Simulation summary

ωB97M-V/SMD//B3LYP-D4 with no outer waters predicts that [Hf(C2H3O2)2(H2O)4]2+ (solvent: water) (dodecahedral, singlet, ligand bound by 4 carboxyl O; ligand, in any protonation state: acetate) has an IAO charge on Hf of 1.84 e, a mean intrinsic atomic orbital charge per acetate ligand of -0.43 e, an average net charge per water ligand from IAO population analysis of 0.26 e and a charge of the most positive hydrogen atom in the intrinsic atomic orbital basis of 0.458 e.